DFT results

When the reaction H(surface) + HBr(g) → Br(surface) + H2(g) on Ge(100) 2×1 with both atoms of every dimer bearing one H, and Br in place of 3.1 H per nm² (1.28 nm² surface cell) is calculated with r²SCAN+rVV10 (remark: this method missed its lab check on metals), the average reaction energy from zero to this coverage is -0.87 eV and the average reaction energy from 1.6 per nm² to this coverage is -0.85 eV.